With HSE06, we obtain for Cd_In in LaPtPdIn intermetallic (R3m) (substituted fraction x = 1/8) (remark: doubtful: it includes the strain energy of another functional's geometry) a substitution energy E_sub of 0.46 eV.

Calculations on As_Sb in In2Al2P3Sb (R3m) (substituted fraction x = 1/4) with PET-MAD-S 1.6 (machine-learned potential) yield a substitution energy E_sub of -0.75 eV.

With MACE-MPA-0 (machine-learned potential), we obtain for Pd_Co in cobalt nickel silicide (CoNiSi4) (Pmmn) (substituted fraction x = 1/4) a substitution energy E_sub of 1.22 eV.

With PET-MAD-S 1.6 (machine-learned potential), we obtain for Sn_Ga (next to 6 Cr, 4 Ga and 4 Mn) in Cr3MnGa2 intermetallic (P4mm) (substituted fraction x = 1/8) a substitution energy E_sub of 1.37 eV.

Calculations on Pb_Pt in barium platinum nitride (BaPtN) (P4_2/mmc) (substituted fraction x = 1/8) with r2SCAN yield a substitution energy E_sub of 3.09 eV.

With PET-OMat-S (machine-learned potential), we obtain for Al_Sn in Ba3Rh4Sn4 intermetallic (I-42m) (substituted fraction x = 1/12) a substitution energy E_sub of 0.17 eV.

Calculations on Ni_Si in CdI2-type silicon disulfide (substituted fraction x = 1/9) with rev-vdW-DF2 yield a substitution energy E_sub of 0.60 eV.

With BEEF-vdW, we obtain for Ga substituting for Al (next to 11 Mo and 1 Nb) in NbMo11Al4 (Amm2) (1 in 8) (remark: doubtful: it includes the strain energy of another functional's geometry) a substitution energy E_sub of 0.32 eV.

With PBEsol+D3(BJ), we obtain for Cd_Cu in magnesium copper tin selenide (MgCu2SnSe4) (Pmn2_1) (substituted fraction x = 1/8) (remark: doubtful: it includes the strain energy of another functional's geometry) a substitution energy E_sub of 0.04 eV.

With r2SCAN, we obtain for Ca_La in lanthanum zirconium oxide (La2ZrO5) (Cmcm) (substituted fraction x = 1/8) a substitution energy E_sub of 3.73 eV.

With r2SCAN+SOC, we obtain for Hg_Al in Mg3ZnAl3 intermetallic (P6_3/m) (substituted fraction x = 1/12) (remark: doubtful: it includes the strain energy of another functional's geometry) a substitution energy E_sub of -0.20 eV.

With PET-MAD-S 1.6 (machine-learned potential), we obtain for In_Al in Ca2AlGeP (P-1) (substituted fraction x = 1/6) a substitution energy E_sub of 0.56 eV.